Simulation summary

Crystal & Symmetry & Case & Theory & Remark & Substitution energy [eV] \\
\hline
Ga$_5$AlP$_4$Sb$_2$ & Pmm2 & substitutional Te impurity at the Sb site, 1 in 8 & DFT-PBEsol & - & 0.26 \\
Ba$_3$Ru$_2$BiO$_9$ & P$\bar{3}$m1 & substitutional N impurity at the O site (next to 1 Ru), 1 in 18 & WC & doubtful: it includes the strain energy of another functional's geometry & 3.34 \\
HfNbCr$_4$ & F$\bar{4}$3m & substitutional Co impurity at the Cr site, 1 in 16 & DFT-PBEsol & - & 0.05 \\
beta1-Cu$_3$Al & Fm$\bar{3}$m & substitutional Pd impurity at the Al site, 1 in 8 & r2SCAN+rVV10 & doubtful & 0.56 \\
AlB$_3$P$_4$ & R3m & substitutional S impurity at the P site (site 3 of 4), 1 in 16 & AM05 & doubtful: it includes the strain energy of another functional's geometry & -0.55 \\
TiTa2C2 & C2/c & N substituting for C, 1 in 12 & MACE-MPA-0 (machine-learned potential) & - & -1.17 \\
La$_4$Ti$_3$O$_{12}$ & R$\bar{3}$ & substitutional Ba impurity at the La site (6-fold site), 1 in 12 & PET-OMat-S+D3(BJ) (machine-learned potential) & - & 3.06 \\
Mg$_2$Zn$_5$S$_6$Se & R3m & substitutional In impurity at the Zn site (site 5 of 5), 1 in 15 & vdW-DF2 & doubtful: it includes the strain energy of another functional's geometry & 1.55 \\